Simulation summary

Formula & Space group & Case & Theory & Remark & Result \\
\hline
intermetallic SrMgIn$_{2}$ & Fm$\bar{3}$m, No. 225 & - & GGA-PBEsol & - & incompressibility 37 GPa \\
ordered Mg$_{0.5}$Hg$_{0.5}$Se$_{0.75}$Te$_{0.25}$ & P3m1, No. 156 & -1% (0001) biaxial strain & r²SCAN & - & strain component in the direction normal to (0001) 0.840 % \\
In$_{2}$GeTe & I$\bar{4}$2d, No. 122 & - & mBJ & - & theoretical minimum direct energy gap 0.455 eV \\
BaTaNO$_{2}$ & P4mm, No. 99 & - & SevenNet-0 (machine-learned potential) & - & V/N 14.4 Å³ per atom \\
potassium bismuth oxide KBiO$_{2}$ & C2/c, No. 15 & +3% equibiaxial strain in (010), other strain components zero & GLLB-SC & - & theoretical band gap 3.65 eV \\
intermetallic SrCaAu$_{2}$Zn & Imm2, No. 44 & +2% axial strain in the [001] direction & GGA-PBEsol & - & DOS near E$_{F}$ (about ±0.2 eV) 0.463 states/eV per atom; strain-induced change in total energy 1.901 meV per atom; axial stress under uniaxial loading (tensile positive) 1.228 GPa \\
barium copper sulfide BaCu$_{2}$S$_{2}$ & I4$_{1}$/amd, No. 141 & - & r²SCAN & - & cell parameter a 6.396 Å; lattice parameter c 12.22 Å; ρ$_{calc}$ 4.365 g/cc; average nearest-neighbor distance 2.344 Å \\
CsKLi2S2 & P4mm & - & r²SCAN & - & ρ$_{calc}$ 2.828 g/cc; average nearest-neighbor distance 2.779 Å; cell parameter a 4.359 Å; lattice parameter c 7.727 Å; average nearest-neighbor distance at the 4-coordinate S site 2.532 Å \\
ordered YSc$_{0.5}$In$_{0.5}$N$_{2}$ & Pmmm, No. 47 & P = 10 GPa & GGA-PBEsol & - & V/N 12.5 Å³ per atom \\
ordered ZnSe$_{0.4}$Te$_{0.6}$ & I$\bar{4}$m2, No. 119 & - & GGA-PBEsol & - & lowest zone-center optical phonon frequency (negative if imaginary) 43.14 cm^-1 \\
Ca$_{2}$MgAsSb & Cmc2$_{1}$, No. 36 & - & SevenNet-0 (machine-learned potential) & without LO-TO splitting & highest phonon wavenumber at q = 0 (without LO–TO splitting) 254 cm^-1 \\
KIrS2 & R-3m & - & r2SCAN+D3(BJ)-ATM & - & V/N 19.7 Å³ per atom \\
P$_{4}$Se$_{3}$ & R$\bar{3}$m, No. 166 & - & EV93 & - & DOS near E$_{F}$ (about ±0.2 eV) 0.089 states/eV per atom \\
lanthanum nickel aluminum germanide LaNiAl$_{4}$Ge$_{2}$ & R$\bar{3}$m, No. 166 & +2% (0001) biaxial strain & MACE-MPA-0 (machine-learned potential) & - & strain-induced change in total energy 6.141 meV per atom; mean in-plane normal stress in the tension-positive convention 2.455 GPa \\
GaAl5P6 & C222 & - & LDA & - & theoretical minimum direct energy gap 1.424 eV \\
ordered GeS$_{0.75}$Te$_{0.25}$ & R3m, No. 160 & - & LDA & doubtful: the gap is so narrow that the bands may be crossed or inverted & theoretical minimum direct energy gap 0.820 eV \\
intermetallic Au$_{3}$ZnAl$_{2}$ & P4/mmm, No. 123 & - & MACE-MPA-0 (machine-learned potential) & without LO-TO splitting & highest phonon wavenumber at q = 0 (without LO–TO splitting) 255 cm^-1 \\
MgP2 & Pna21 & - & LDA & - & mean electronic dielectric constant ε$_{∞}$ 7.880; n$_{avg}$ (long-wavelength limit, mean over directions) 2.807 \\
ordered Sr$_{2}$As$_{0.5}$P$_{0.5}$ & Cmcm, No. 63 & - & r²SCAN & without LO-TO splitting & highest phonon wavenumber at q = 0 (without LO–TO splitting) 220 cm^-1 \\
Sn9Si & R3m & +3% biaxial strain in the (0001) plane & PET-MAD-S 1.6 (machine-learned potential) & without LO-TO splitting & highest phonon wavenumber at q = 0 (without LO–TO splitting) 308 cm^-1 \\
CdSiCl$_{6}$ & R$\bar{3}$, No. 148 & - & SG4 & - & formation energy -0.94 eV/atom \\
ordered KBa$_{0.5}$Sr$_{0.5}$I$_{3}$ & R3, No. 146 & -0.5% (0001) biaxial strain & r²SCAN & - & lowest zone-center optical phonon frequency (negative if imaginary) 27.24 cm^-1; mean electronic dielectric constant ε$_{∞}$ 2.909; n$_{avg}$ (long-wavelength limit, mean over directions) 1.705; n$_{e}$ − n$_{o}$ 0.002 \\
gold aluminum phosphide AuAl$_{3}$P$_{4}$ & P3m1, No. 156 & - & GGA-PBEsol & without LO-TO splitting & highest phonon wavenumber at q = 0 (without LO–TO splitting) 439 cm^-1 \\
intermetallic Au$_{2}$Ag$_{3}$ & Immm, No. 71 & - & SevenNet-l3i5 (machine-learned potential) & without LO-TO splitting & highest phonon wavenumber at q = 0 (without LO–TO splitting) 141 cm^-1 \\